{"formula": "the gas-phase dissociative electron attachment e⁻ + GaOI → GaI⁻ + O", "xc": "r2SCAN-D4//ωB97X-D3(BJ)", "remark": "not checked against measurements", "thermochemical threshold energy at 0 K [eV]": 2.81}
{"formula": "gas-phase dissociative ionization e⁻ + CoCl2(OMe2) → CoCl(OMe2) + Cl⁺ + 2 e⁻", "xc": "r2SCAN-D4//ωB97X-D3(BJ)", "remark": "not checked against measurements", "thermochemical threshold energy at 0 K [eV]": 16.81}
{"formula": "process SiS2(g) + e⁻ → SiS(g) + S⁺(g) + 2e⁻", "xc": "PBE0-D3(BJ)//ωB97X-D3(BJ)", "remark": "not checked against measurements", "thermochemical threshold energy at 0 K [eV]": 13.96}
{"formula": "gas-phase dissociative electron attachment e⁻ + AsCl2(OtBu) → AsCl(OtBu)⁻ + Cl", "xc": "ωB97M-V//ωB97X-D3(BJ)", "remark": "not checked against measurements", "thermochemical threshold energy at 0 K [eV]": 1.94}
{"formula": "the gas-phase dissociative ionization e⁻ + AlMe2(NMe3) → AlMe2 + NMe3⁺ + 2 e⁻", "xc": "CCSD(T)//ωB97X-D3(BJ)", "remark": "not checked against measurements", "thermochemical threshold energy at 0 K [eV]": 8.91}
{"formula": "the gas-phase ion-pair formation e⁻ + IrF(CO) → Ir(CO)⁺ + F⁻ + e⁻", "xc": "ωB97M-V//ωB97X-D3(BJ)", "remark": "not checked against measurements", "thermochemical threshold energy at 0 K [eV]": 9.32}
{"formula": "process SiH2ClBr(g) + e⁻ → SiH2Cl(g) + Br⁺(g) + 2e⁻", "xc": "ωB97M-V//ωB97X-D3(BJ)", "remark": "not checked against measurements", "thermochemical threshold energy at 0 K [eV]": 15.67}
{"formula": "the gas-phase dissociative ionization e⁻ + B(GeH3)Cl2 → BCl2 + GeH3⁺ + 2 e⁻", "xc": "r2SCAN-D4//ωB97X-D3(BJ)", "remark": "not checked against measurements", "thermochemical threshold energy at 0 K [eV]": 11.36}